Calculations on the product complex of the gas-phase ligand exchange MoO2Br2 + Al(N(CH3)2)3 → MoO2(N(CH3)2)Br + Al(N(CH3)2)2Br (singlet) with r²SCAN-D4//ωB97X-D3(BJ) (remark: not checked against measurements) yield a H_rel (298 K, separated reactants as zero) of -228.1 kJ/mol.

With LC-ωPBE-D3(BJ)/SMD//B3LYP-D4, we obtain for the aqueous reaction of [GeF₄-F]⁻ with OH⁻ that breaks the Ge–F bond (3 further explicit waters, etchant at 1 mol/L, associative path) (remark: this method missed its lab check; the change with temperature is unreliable; continuum solvation is poor at so high a charge) a common logarithm of the transition-state theory (TST) rate per bond per second in 1 molar etchant at 80 °C of 4.0.

Calculations on LaCo2B2 (I4/mmm) (r2SCAN structure) with PBEsol + Boltzmann transport with a constant mean free path (remark: not checked against measurements) yield a three-axis-averaged transverse orbital Δρ/ρ(0) at Bℓ = 100 T nm (ℓ the mean free path) of 0.71 %, a three-axis-averaged transverse orbital Δρ/ρ(0) at Bℓ = 1000 T nm (ℓ the mean free path) of 19 %, an ordinary (orbital) longitudinal magnetoresistance averaged over three axes at a field–mean-free-path product of 100 T nm of 0.33 % and an ordinary (orbital) longitudinal magnetoresistance averaged over three axes at a field–mean-free-path product of 1000 T nm of 10 %.

Calculations on interstitial B in monoclinic HfO2 (P21/c) (net spin 0 μB at charge +3 and 1 μB at charge +2, in a metastable form at charge +3) with DD-r²SCAN (remark: one charge is never the lowest (negative U); the host also self-traps holes; such barriers missed their lab check, and real ones can be far lower) yield a classical barrier to hole trapping by the defect in charge state +2, from configuration-coordinate curves of 0.97 eV.